the reaction 1/4 [CuCl]4(g) + 1/2 H2(g) → Cu(s) + HCl(g); rev-vdW-DF2 (remark: this method missed its lab check, putting depositions too far uphill); reaction energy (electronic) -0.13 eV; Gibbs reaction energy at 200 °C, all gases at 1 bar each -0.24 eV; Gibbs reaction energy at 300 °C, all gases at 1 bar each -0.27 eV; Gibbs reaction energy at 400 °C, all gases at 1 bar each -0.29 eV
reaction 3 Mo(C6H6)2(g) + 6 SiH2I2(g) → Mo3Si(s) + 6 C6H6(g) + SiI4(g) + 4 SiI2(g) + 6 H2(g); RPBE//rev-vdW-DF2 (remark: this method missed its lab check, putting depositions too far uphill); reaction energy (electronic) -1.89 eV; Gibbs reaction energy at 200 °C, all gases at 1 bar each -7.41 eV; Gibbs reaction energy at 300 °C, all gases at 1 bar each -8.49 eV; Gibbs reaction energy at 400 °C, all gases at 1 bar each -9.57 eV
the reaction 2 Ni(CH2CHCH2)Cp(g) + SiCl4(g) + 8/5 H2(g) → Ni2Si(s) + 16/5 CpH(g) + 4 HCl(g); RPBE//rev-vdW-DF2 (remark: this method missed its lab check, putting depositions too far uphill); reaction energy (electronic) 0.73 eV; Gibbs reaction energy at 200 °C, all gases at 1 bar each -1.24 eV; Gibbs reaction energy at 300 °C, all gases at 1 bar each -1.62 eV; Gibbs reaction energy at 400 °C, all gases at 1 bar each -2.00 eV
reaction Ni(dmap)2(g) + 2 SiH3Cl(g) → NiSi2(s) + CH3N(CH3)CH2C(CH3)O(g) + CH3CHCH2(g) + CH3NCH2(g) + 2 H2(g) + 2 HCl(g) + H2O(g), dmap: 1-dimethylamino-2-propoxide; optB88-vdW//rev-vdW-DF2 (remark: this method missed its lab check, putting depositions too far uphill); reaction energy (electronic) 2.09 eV; Gibbs reaction energy at 200 °C, all gases at 1 bar each -2.13 eV; Gibbs reaction energy at 300 °C, all gases at 1 bar each -2.92 eV; Gibbs reaction energy at 400 °C, all gases at 1 bar each -3.72 eV